Calculated properties

| Crystal | System | Method | Remark | Result |
|---|---|---|---|---|
| amorphous In-Zn oxide (In:Zn = 1:1) | O vacancy (charge +1; the missing O was bonded to 1 In and 3 Zn; nearest metals In at 1.8 Å, Zn at 1.9 Å, Zn at 2.2 Å, Zn at 2.6 Å and Zn at 3.3 Å) | HSE06 hybrid DFT | not checked against measurements; a learned potential made the glass; it may ionize in a larger cell | E(q) − [E(q+1) + E(q−1)]/2 (positive means charge state q is never stable) 0.66 eV |
| free-standing (110) slab of polar orthorhombic (Pca21) Hf<sub>0.5</sub>Zr<sub>0.5</sub>O<sub>2</sub> with 7 cation layers | polarization along the c axis, alternating Hf/Zr layers, bare surfaces | r²SCAN+rVV10 | not checked against measurements | layer-resolved ECoN, cation layer 1 from the higher-E<sub>vac</sub> surface 4.5; layer-resolved ECoN, cation layer 2 from the higher-E<sub>vac</sub> surface 6.6; layer-resolved ECoN, cation layer 3 from the higher-E<sub>vac</sub> surface 6.7; layer-resolved ECoN, cation layer 4 from the higher-E<sub>vac</sub> surface 6.8; layer-resolved ECoN, cation layer 5 from the higher-E<sub>vac</sub> surface 6.9; layer-resolved ECoN, cation layer 6 from the higher-E<sub>vac</sub> surface 6.6 |
| 1:1 reaction of aqueous [MoO<sub>2</sub>F<sub>4</sub>]²⁻ with dissolved HF yielding [MoOF<sub>5</sub>(OH)]²⁻ | - | PBE0-D3(BJ)/SMD//B3LYP-D4 with no outer waters | not checked against measurements, and ωB97M-V/SMD's mean absolute error on binding constants is 8.1 log units | log K at 25 °C -13.0 |
| bare alpha-Al<sub>2</sub>O<sub>3</sub>(1-102) | etch step HCl(g) → Cl (on 1 Al) + H (on 1 O) (HCl splitting its H-Cl bond, starting over Al and O), 1.22 nm² supercell | r²SCAN+rVV10 | not checked against measurements; no saddle was found; the barrier from the intact adsorbed state is unknown | E<sub>TS</sub> − E<sub>IS</sub> 0.00 eV |
| P on Te's site in free-standing monolayer 2H-MoTe2 | - | dielectric-dependent range-separated hybrid r²SCAN | - | highest accessible stable charge state q 1 e; lower limit of the stable charge-state range -1 e |
| removal of one neutral oxygen atom from OsO<sub>4</sub>⁺ in vacuum to leave OsO<sub>3</sub>⁺ | - | ωB97M-V//ωB97X-D3(BJ) | not checked against measurements; the double hybrid and the other functionals disagree | energy of dissociation at 0 K 3.03 eV |
| polar orthorhombic (Pca21) HfO2 with Ga on 12.5% of the cation sites and Nb on 12.5% of the cation sites | stress-free, one quasi-random Hf24Ga4Nb4O64 cell | r2SCAN meta-GGA | not checked against measurements | unit-cell edge length a 5.301 Å; unit-cell parameter b 4.974 Å; cell length c 5.027 Å |
| silicon (100) surface, 2×1 dimer reconstruction, with one hydrogen atom on each dimer atom | bis(ethylbenzene)molybdenum adsorbed, 1.18 nm² slab cell, gas phase at 10 Pa | transition-state theory on optB88-vdW//r²SCAN+rVV10 | not checked against measurements; a structure isn't fully relaxed; an electron probably moves on adsorption; crowded by its periodic images | log10 θ<sub>eq</sub> of the intact molecule at 250 °C, neglecting reactions -5.3 |